gas-phase reaction ScCp2(iBu) → ScCp2 + iBu / r2SCAN-D4//PBE0-D3(BJ) (remark: not checked against measurements) / bond dissociation enthalpy at 298 K: 237.6 kJ/mol
gas-phase reaction Zr(vinyl)4 → Zr(vinyl)3 + vinyl / CCSD(T)//PBE0-D3(BJ) (remark: not checked against measurements) / bond dissociation enthalpy at 298 K: 311.5 kJ/mol
gas-phase reaction In(iPr-fmd)3 → In(iPr-fmd)2 + iPr-fmd, iPr-fmd: N,N'-diisopropylformamidinato / ωB97M(2)//PBE0-D3(BJ) (remark: not checked against measurements) / bond dissociation enthalpy at 298 K: 354.8 kJ/mol
gas-phase reaction CoEt(CO)4 → Co(CO)4 + Et / PBE0-D3(BJ) / bond dissociation enthalpy at 298 K: 142.6 kJ/mol / reaction entropy at 298 K and 1 bar: 200 J/(mol K)